DFT results

## Ni2V4MoO15 (001) in #2
HSE06, with the vacuum from r2SCAN+rVV10 results
electron affinity by HSE06 at the most stable face: 5.72 eV

## GaAlAs2O8 (01-1) in #2
HSE06, with the vacuum from r2SCAN+rVV10 results
electron affinity by HSE06 at the most stable face: 5.46 eV